Simulation summary

CdMoO6Si in P312, ε_[1-100] = +1.2%, uniaxial
functional: PBEsol
total energy per atom referenced to zero strain: 0.915 meV per atom
stress along the uniaxial loading direction (positive for tension): 2.293 GPa

Mn2Sb in P4/nmm
functional: LDA
remark: not the ground state
total magnetic moment per atom: 1.52 μB/atom
measured: saturation moment per atom = 0.627 μB (tetragonal)

GeO4Si in Cmmm
functional: MACE-MPA-0 (machine-learned potential)
Hill shear modulus: 166.9 GPa
aggregate Young's modulus Y (VRH): 408.4 GPa
νH: 0.223
aggregate compressional wave velocity VP: 9.548 km s⁻¹
transverse sound velocity vt of the polycrystalline aggregate: 5.700 km s⁻¹
Debye characteristic temperature from elastic data: 907.3 K

MoN2Nb in P-6m2, at a pressure of 2.5 GPa
functional: rSCAN
theoretical bandgap energy: 0.00 eV

LiNaO6Ta2 in R32, uniaxial [1-100] strain of +4.5%, laterally clamped
functional: PBE
avg. NN distance rNN: 2.022 angstrom
shortest O–neighbor distance in the first coordination shell: 1.953 angstrom
largest O–ligand distance in the first coordination shell: 2.413 angstrom

O4TiZr in C2/m
functional: PBEsol
volume: 13.2 Å3/atom

BC2P in P222_1
functional: PBE0@PBE
theoretical lowest direct bandgap: 2.272 eV

Ba3FeO9Ta2 in C2/m
functional: PBE+U
volume: 14.2 Å3/atom